{"compound": "a free-standing (100) film of 6 cation layers cut from antipolar orthorhombic (Pbca) Hf0.5Zr0.5O2", "system": "indexed on a 10.0 × 5.2 × 5.1 Å cell, Hf and Zr in alternate planes, with 1 NH3 taken up on each face per 27 Å² cell", "method": "r2SCAN on r2SCAN+rVV10 geometries", "remark": "not checked against measurements; the bare film is only metastable", "energy change from the bare film (per NH3 taken up, negative if favorable) [eV]": -1.497}
{"compound": "free-standing (101) slab of polar orthorhombic (Pca21) HfO2 with 8 cation layers", "system": "polar axis c, with 3 × (O replaced by NH) on each face per 36 Å² cell", "method": "HSE06 on r2SCAN+rVV10 geometries", "remark": "not checked against measurements; includes the effect of the field from its faces' net charge; the bare film is only metastable; it may have no barrier to the lower form; only metastable", "energy change from the bare film (per O replaced by NH, taking up NH3 and giving off H2O, negative if favorable) [eV]": 0.823}
{"compound": "unsupported 6-cation-layer ZrO2 (110) slab cleaved from the tetragonal P42/nmc phase", "system": "indexed on a 3.6 × 3.6 × 5.2 Å cell, with 2 NH3 taken up on each face per 26 Å² cell", "method": "one-shot HSE06 on r2SCAN+rVV10 orbitals and geometries", "remark": "not checked against measurements; the bare film is only metastable; it may have no barrier to the lower form; only metastable", "energy change from the bare film (per NH3 taken up, negative if favorable) [eV]": -0.662}